- HfFe4Ge6 in I-42m, (100) surface, 9.1 Å film: r2SCAN+rVV10 (remark: doubtful: the run may have ended in a false, metastable or unconverged electronic or spin state) work function φ 4.49 eV